{"compound": "bilayer of GaSe-type GaInS2 (S-In-Ga-S from the bottom) on HfSe2 sliding from AbC AccA to AbC BaaB stacking", "system": "sites lettered from the bottom, anions in capitals, strained to a common lattice", "method": "DFT (LDA)", "remark": "not checked against measurements; the LDA lacks long-range dispersion", "interlayer binding energy (in AbC AccA stacking) [meV/Å²]": 11.28}